Computed values

- β-Li3PO4 (Pmn21), neutral O vacancy (site 1 of 3), 32-atom cell: LDA computed maximum gap around the Fermi energy 4.351 eV, computed occupied-unoccupied gap 4.351 eV; vs measured: undoped Li3PO4 (γ, Pnma): band gap = 8.0 eV (single crystal)
- InLuO3(100) slab (C2/m), 5.8-Å-thick slab: PBE computed direct band gap 2.395 eV
- MoS2Se2Ta (P3m1), aluminum replacing molybdenum, site fraction 1/4: PBE+D3(BJ) unit-cell parameter a 3.323 angstrom, lattice constant c 12.27 angstrom, mean distance between the dopant and its 6 nearest neighbours 2.506 angstrom, atomic volume change ΔΩ/Ω0 1.592 %
- wakefieldite (yttrium vanadate), (110)-oriented surface, 5.0-Å-thick slab: PBEsol IP 7.57 eV
- As4B8BiSb3 (I-4m2): PBEsol (remark: doubtful: it includes the strain energy of another functional's geometry) ΔH_mix relative to B2AsSb (P-4m2) and B2AsBi (P-4m2) 2.904 meV per atom
- AgTe2Y(100) slab (P-421m), 6.9-Å-thick slab: LDA IP 5.40 eV
- CMnV(100) slab (I-4m2), 5.9-Å-thick slab: PW91 (remark: doubtful) electronic density of states near the Fermi level (within about 0.2 eV) 1.024 states/eV per atom
- Al2AsGa2P2Sb(010) slab (Cm), 10.0-Å-thick slab: PBEsol electron affinity χ 4.50 eV
- CrMnTe2 (P4/mmm), (110) surface, 5.7 Å film: PBE computed energy gap 0.00 eV
- PbSnSSe (R3m), In substituting for Sn, 1 in 7: PET-OMat-S (machine-learned potential) substitution energy E_sub 0.14 eV
- nickel monoselenide(11-20) slab (R3m), 9.8-Å-thick slab: PBEsol electronic density of states near the Fermi level (within about 0.2 eV) 0.523 states/eV per atom
- dibismuth triselenide(100) slab (Pnma), 11.7-Å-thick slab: WC IP 5.28 eV
- GaInP2(11-20) slab (P3m1), 4.0-Å-thick slab: revPBE electron affinity χ 3.61 eV
- MgZnO2 (P3m1): PBE unit-cell parameter a 3.298 angstrom, lattice constant c 5.204 angstrom, theoretical density 4.122 g cm⁻³, average nearest-neighbor distance 1.995 angstrom, average distance d_avg from Mg to the 4 nearest atoms 1.990 angstrom
- Sr2CuO3 (Immm), (001) surface, 19.1 Å film: r2SCAN WF 2.19 eV
- B4ReRu (P-6m2), neutral boron monovacancy (site 1 of 2), 24-site supercell, all Δμ = 0 relative to the elemental phases: r2SCAN+rVV10 (remark: doubtful: it includes the strain energy of another functional's geometry) formation energy E_f 2.43 eV